DFT (LDA) predicts that triclinic Zr3CN2 (space group P-1) has a DOS within ~0.4 eV of EF of 0.281 states/eV per atom.

DFT-PBEsol gives a trigonal AuCuSn2(11-20) slab (space group P312) (d_slab = 11.0 Å) a calculated energy gap of 0.0 eV.

BLYP gives yttrium substituting for strontium (Y_Sr) in tetragonal Sr2TiNbO6 (space group I4/m) (12.5% Y doping) a DOS within ~0.4 eV of EF of 0.262 states/eV per atom.

HSEsol gives a two-dimensional crystal of 1T-SnSe2 (space group P-3m1) (1-layer-thick film) a calculated Eg (direct) of 1.770 eV. In the lab, bulk SnSe2 (CdI2 type (C6), P-3m1) shows a smallest direct gap of 1.62 eV (direct transition, optical absorption).

SCAN predicts that phosphorus substituting for arsenic (P_As) in tetragonal SrNi2As2 (space group I4/mmm) (+3% biaxial strain in the (001) plane (indexed on the ordered cell), 25% P doping) has a DOS within ~0.4 eV of EF of 0.465 states/eV per atom.

DFT-PBE gives the (100) surface of NaMnP (space group P4/nmm) (5.6 Å film) a DOS within ~0.2 eV of EF of 0.545 states/eV per atom, a spin polarisation near the Fermi level of -46.35 % and a maximum spin magnetic moment on a single atom of 2.863 μ_B.

PBE+D3 predicts that the (0001) surface of β-Si3N4 (space group P63/m) (5.8 Å film) has an EA of 3.9 eV. As measured, Si3N4 (amorphous) has an electron affinity of 2.1 eV.

DFT-PBEsol gives a tetragonal V2Al5(100) slab (space group P4/mbm) (d_slab = 4.5 Å) a surface energy σ of 2.1 J/m^2.

DFT (r2SCAN) predicts that titanium substituting for tungsten (Ti_W) (site 1 of 7) in monoclinic TaW7N8 (space group Pm) (on 1 of 14 sublattice sites) has a DOS within ~0.4 eV of EF of 0.419 states/eV per atom.

MS2 predicts that aluminum substituting for silicon (Al_Si) (next to 4 Si) in trigonal GeSi2 (space group P3m1) (on 1 of 16 sublattice sites) (remark: doubtful: it includes the strain energy of another functional's geometry) has a substitutional energy of 0.9 eV.

PET-OMat-S (machine-learned potential) predicts that hexagonal ordered TaAs0.5P0.5 (space group P-6m2) has a volume per atom of 17 Å^3/atom.

vdW-DF-C09 gives monoclinic Ge3Sn2SiN8 (space group Pm) a volume per atom of 14 Å^3/atom.

PBE+D3(BJ) gives a neutral tantalum-on-molybdenum antisite defect (Ta_Mo) (site 1 of 2) in hexagonal TaMo3S8 (space group P-6m2) (cell size N_atoms = 36) a mean radial displacement of the defect's first coordination shell (positive outward) of 0.034 Å and a largest host-atom relaxation distance of 0.039 Å.

PBE0@PBE gives orthorhombic Ta2O5 (space group Pbam) a calculated largest energy gap near the Fermi level of 5.511 eV and a calculated gap between the highest occupied and lowest unoccupied levels of 5.511 eV. In experiments on Ta2O5 (phase not stated), the band gap is 4.1 eV (approximate value).

DFT-PBEsol gives a neutral nitrogen vacancy defect (v_N) in tetragonal Zr2N (space group P4_2/mnm) (24-atom host supercell, Zr-rich regime) a defect formation energy of 0.3 eV.

PET-OMat-S (machine-learned potential) gives a neutral iron vacancy defect (v_Fe) in tetragonal Fe2CoNi (space group P4/mmm) (32-atom supercell, referenced to the pure elements) a defect formation energy of 1.3 eV.